Simulation summary

Q: What does r²SCAN+rVV10 give for K₂Sc₂Bi₂S [I4/mmm]?
A: The magnetic moment per atom is 0.00 μB/atom.

Task: estimate the r2SCAN result for AgGeSiP₃ (001) [Cm].
Answer: r2SCAN molecular adsorption energy of NH₃ -0.76 eV

Q: What does r2SCAN give for the (021̄) face of Ag₉Si₂O₈(NO₃) [P1]?
A: The surface energy is 0.49 J/m².

Task: estimate the r²SCAN+rVV10 result for Nd₃Au₃Sb₄ (310) [I4̄3d] (remark: may be polar).
Answer: surface energy 1.21 J/m²

Q: What does r2SCAN give for Th₅AsS₄ [Immm]?
A: The ΔH_f is -1.95 eV/atom.

Task: estimate the r2SCAN result for CaYAlO4 [I4mm].
Answer: ΔH_f -3.50 eV/atom

Q: What does HSE06 give for Zr₃O₃N₂ [Cmcm]?
A: The calculated min. direct gap is 4.24 eV, the density ρ is 5.11 g/cm^3 and the energy above the convex hull of competing phases is -12 meV per atom.

Task: estimate the r2SCAN result for Y₄TeS₂ (101̄7) [R3̄m].
Answer: work function Φ 2.88 eV

Q: What does HSE06 give for BiMg₂O₂(PO₄) [Cmcm]?
A: The calculated min. direct gap is 5.08 eV.

Q: What does HSE06 give for SrZr2O5 [Pnma]?
A: The ΔH_f is -3.41 eV/atom.

Task: estimate the r²SCAN+rVV10 result for ilmenite CdSnO3 [R-3].
Answer: ΔH_f -1.71 eV/atom

Q: What does r²SCAN+D4 give for the (0001) surface of 2H-TaS2 [P63/mmc]?
A: The surface energy is 0.14 J/m².